Calculated properties

crystal & symmetry & method & result \\
\hline
TiWIr$_{2}$Pt$_{2}$Zn$_{2}$ & P$\bar{4}$m2, tetragonal & r2SCAN, with independent particles & film's extinction coefficient k at 193 nm 2.13; film's refractive index n at 193 nm 1.47; thickness for an optical density of 3 at 193 nm 51 nm \\
lanthanum carbide & Immm, orthorhombic & r2SCAN, with independent particles & film's extinction coefficient k at 193 nm 1.52; film's refractive index n at 193 nm 2.01 \\
ZrSnS & P4/nmm, tetragonal & r2SCAN+rVV10, with independent particles & film's extinction coefficient k at 193 nm 2.72; film's refractive index n at 193 nm 1.59; thickness for an optical density of 3 at 193 nm 39 nm \\
Pt$_{4}$SeS$_{3}$ & P$\bar{4}$2m, tetragonal & r2SCAN with the gap of HSE06, with independent particles & film's extinction coefficient k at 193 nm 1.38; film's refractive index n at 193 nm 2.24 \\
CaAg$_{2}$S$_{2}$ & P$\bar{3}$m1, trigonal & r2SCAN with the gap of HSE06, with independent particles & film's extinction coefficient k at 193 nm 1.70; film's refractive index n at 193 nm 2.45 \\
CaPd$_{3}$Ti$_{4}$O$_{12}$ & Im$\bar{3}$, cubic & r2SCAN with the gap of HSE06, with independent particles & film's extinction coefficient k at 193 nm 1.77; film's refractive index n at 193 nm 2.39 \\
SrTa$_{2}$N$_{4}$ & P2$_{1}$/c, monoclinic & r2SCAN with the gap of HSE06, with independent particles & film's extinction coefficient k at 193 nm 1.22; film's refractive index n at 193 nm 2.21 \\
HfSnS$_{2}$ & P6$_{3}$/mmc, hexagonal & r2SCAN+rVV10, with independent particles & film's extinction coefficient k at 193 nm 1.86; film's refractive index n at 193 nm 2.04; thickness for an optical density of 3 at 193 nm 57 nm \\
KTaO3 & Pm-3m & r2SCAN with the gap of HSE06, with independent particles & film's extinction coefficient k at 193 nm 1.12; film's refractive index n at 193 nm 2.24 \\
Sn$_{3}$TeS$_{5}$ & P31m, trigonal & r2SCAN+rVV10 with the gap of HSE06, with independent particles & film's extinction coefficient k at 193 nm 2.46; film's refractive index n at 193 nm 2.47 \\
K$_{2}$BaS$_{2}$ & P$\bar{3}$m1, trigonal & r2SCAN with the gap of HSE06, with independent particles & film's extinction coefficient k at 193 nm 0.74; film's refractive index n at 193 nm 2.11 \\
Ba$_{2}$Os$_{3}$Si$_{5}$ & Ibam, orthorhombic & r2SCAN, with independent particles & film's extinction coefficient k at 193 nm 1.87; film's refractive index n at 193 nm 2.13; thickness for an optical density of 3 at 193 nm 56 nm \\
Ba$_{2}$Sr$_{2}$Al$_{2}$TaNbO$_{12}$ & Pmmm, orthorhombic & r2SCAN with the gap of HSE06, with independent particles & film's extinction coefficient k at 193 nm 1.11; film's refractive index n at 193 nm 2.33 \\
SiPCl & P3m1, trigonal & r2SCAN with the gap of HSE06, with independent particles & film's extinction coefficient k at 193 nm 1.71; film's refractive index n at 193 nm 2.24 \\
Ga$_{3}$Al$_{7}$Se$_{15}$ & Cc, monoclinic & r2SCAN with the gap of HSE06, with independent particles & film's extinction coefficient k at 193 nm 1.84; film's refractive index n at 193 nm 2.66 \\
TaNbAs$_{2}$ & Imm2, orthorhombic & r2SCAN, with independent particles & film's extinction coefficient k at 193 nm 2.67; film's refractive index n at 193 nm 2.27; thickness for an optical density of 3 at 193 nm 39 nm \\
manganese metatitanate-I & - & r2SCAN+U with the gap of HSE06, with independent particles & film's extinction coefficient k at 193 nm 1.00; film's refractive index n at 193 nm 2.41 \\
Ga$_{2}$Ge$_{2}$S$_{7}$ & Cmc2$_{1}$, orthorhombic & r2SCAN with the gap of HSE06, with independent particles & film's extinction coefficient k at 193 nm 1.72; film's refractive index n at 193 nm 2.77 \\
BiSb$_{3}$O$_{6}$ & P2$_{1}$, monoclinic & r2SCAN+rVV10 with the gap of HSE06, with independent particles & film's extinction coefficient k at 193 nm 1.31; film's refractive index n at 193 nm 2.36 \\
BaSrRuH6 & F-43m & r2SCAN with the gap of HSE06, with independent particles & film's extinction coefficient k at 193 nm 1.19; film's refractive index n at 193 nm 2.67 \\
CoRu & Pmma & r2SCAN, with independent particles & film's extinction coefficient k at 193 nm 2.22; film's refractive index n at 193 nm 0.92 \\
OsIr & Pmma, orthorhombic & r2SCAN, with independent particles & film's extinction coefficient k at 193 nm 2.74; film's refractive index n at 193 nm 1.07; thickness for an optical density of 3 at 193 nm 40 nm \\
Lu$_{2}$Ir$_{5}$InB$_{2}$ & Cmmm, orthorhombic & r2SCAN, with independent particles & film's extinction coefficient k at 193 nm 1.98; film's refractive index n at 193 nm 2.14; thickness for an optical density of 3 at 193 nm 53 nm \\
CsTi$_{2}$SbO$_{6}$ & R3, rhombohedral & r2SCAN with the gap of HSE06, with independent particles & film's extinction coefficient k at 193 nm 1.19; film's refractive index n at 193 nm 2.31 \\
ReNiB & Pnma & r2SCAN, with independent particles & film's extinction coefficient k at 193 nm 2.13; film's refractive index n at 193 nm 1.82; thickness for an optical density of 3 at 193 nm 50 nm \\
Ta2WMoN2 & P4mm & r2SCAN, with independent particles & film's extinction coefficient k at 193 nm 2.74; film's refractive index n at 193 nm 2.13; thickness for an optical density of 3 at 193 nm 38 nm \\
AlTa7N8 & Fm-3m & r2SCAN, with independent particles & film's extinction coefficient k at 193 nm 1.16; film's refractive index n at 193 nm 2.30; thickness for an optical density of 3 at 193 nm 90 nm \\
SrLuNiH$_{5}$ & P2$_{1}$/m, monoclinic & r2SCAN with the gap of HSE06, with independent particles & film's extinction coefficient k at 193 nm 1.13; film's refractive index n at 193 nm 2.34 \\
GaHfNbO6 & Pna21 & r2SCAN with the gap of HSE06, with independent particles & film's extinction coefficient k at 193 nm 1.01; film's refractive index n at 193 nm 2.69 \\
La$_{2}$Pd$_{11}$Ga$_{3}$Th$_{4}$O$_{10}$ & Cmce, orthorhombic & r2SCAN, with independent particles & film's extinction coefficient k at 193 nm 1.04; film's refractive index n at 193 nm 2.12 \\
Cu$_{3}$GeS$_{4}$ & Pmn2$_{1}$, orthorhombic & r2SCAN+rVV10, with independent particles & film's extinction coefficient k at 193 nm 1.64; film's refractive index n at 193 nm 2.30 \\
Ba$_{3}$TaNb$_{5}$Si$_{4}$O$_{26}$ & Cm, monoclinic & r2SCAN with the gap of HSE06, with independent particles & film's extinction coefficient k at 193 nm 1.14; film's refractive index n at 193 nm 2.18 \\